First-principles data

monoclinic HfPtS4 [P2/m]; MACE-MPA-0+D3(BJ) (machine-learned potential); G_VRH: 23.06 GPa; Young's modulus (Voigt–Reuss–Hill average): 59.91 GPa; ν_H: 0.299
orthorhombic Ga3PAsSb [Imm2]; GGA-PBEsol; G_VRH: 40.28 GPa; Young's modulus (Voigt–Reuss–Hill average): 100.5 GPa; ν_H: 0.248; Vickers hardness H_V from an empirical formula: 6.082 GPa; longitudinal sound velocity v_l (polycrystalline): 4.844 km/s
Sb2SSeI2 [Pmc21]; MACE-MPA-0+D3(BJ) (machine-learned potential); G_VRH: 10.33 GPa; Young's modulus (Voigt–Reuss–Hill average): 26.75 GPa; ν_H: 0.294
trigonal GaAlPSb [P3m1]; GGA-PBE; G_VRH: 32.10 GPa; Young's modulus (Voigt–Reuss–Hill average): 80.75 GPa; C11: 99.42 GPa; C12: 36.66 GPa; C13: 24.26 GPa; C33: 132.5 GPa